Simulation summary

| crystal | space group | case | functional | result | expt. |
|---|---|---|---|---|---|
| Lu2MnNi2 | Immm | - | PET-OMat-S (machine-learned potential) | volume 17.3 Å³ per atom | - |
| SrNiS3 | P6_3/mmc | - | MACE-MPA-0 (machine-learned potential) | heat of formation -0.88 eV/atom | - |
| BaSrCu6Si2 | P-4m2 | 1 + 1 superlattice | DFT (PBEsol) | volume 17.8 Å³ per atom | - |
| MgZnO2 | P3m1 | superlattice period 3 + 3 | DFT (PBEsol) | B0 131 GPa | - |
| BiInP2 | R3m | - | HSE06 hybrid DFT | electronic DOS in a window of about ±0.4 eV centered on the Fermi energy 0.302 states/eV per atom | - |
| rock-salt zirconium monocarbide | Fm-3m | - | PET-OMAD-S (machine-learned potential) | B0 230 GPa | bulk modulus = 226 GPa (initial value from lattice parameter compression, shock-based marker pressure scale, high-pressure X-ray diffraction) |
| BaSrAu2Si2 | P-6m2 | 4 + 4 superlattice | HSE06 hybrid DFT | theoretical Eg 0.00 eV | - |
| LaRuIrAsSi | P4mm | superlattice period 2 + 2 | DFT (PBEsol) | heat of formation -0.89 eV/atom | - |